Simulation summary

(101) face of α-cristobalite (SiO2) bearing 4.9 single silanols (≡Si–OH) per square nanometre, reaction O-H* + SiHMe(OEt)2 → O-SiHMe(OEt)* + EtOH (first ligand exchange), calculated in a cell of 1.63 square nanometers
functional: r2SCAN+rVV10
TS bond length of the new H-O bond: 1.14 angstrom
TS bond length of the new Si-O bond: 2.02 angstrom
TS bond length of the scissile O-H bond: 1.28 angstrom
TS bond length of the scissile Si-O bond: 1.80 angstrom
lower limit of the transition-state imaginary vibrational frequency: 692 cm^-1

surface reaction Mo(acetylacetonate)* + H* → Mo* + acetylacetone* on Mo(111), Hacac: acetylacetone (enol), acac: acetylacetonate
functional: harmonic transition-state theory on RPBE//rev-vdW-DF2
remark: the saddle is only one stage's, and another may be higher; DFT didn't follow the whole path
log10 of the forward rate constant in s⁻¹ at 200 °C, per site at unit coverages: -7.8
log10 of the forward rate constant in s⁻¹ at 300 °C, per site at unit coverages: -4.0
log10 of the forward rate constant in s⁻¹ at 400 °C, per site at unit coverages: -1.3
log10 of the reverse reaction rate per site in s⁻¹ at unit coverages and 300 °C: 5.4